Calculated properties

When C on Si's site near the interface of nitrided SiO2 on 4H-SiC(11-20) (3.7 Å into the 4H-SiC from interface 2, at a site bonded to 4 C) is calculated with HSE06 hybrid DFT (remark: one site in one model; one charge is only metastable; this method missed its lab check), the vertical level above valence band of 4H-SiC (charge -2 to -1) is 2.54 eV, the relaxation energy after the vertical transition (charge -2 to -1) is 0.84 eV and the mass-weighted displacement ΔQ between the charge states (-1/-2) is 1.4 amu^½ Å.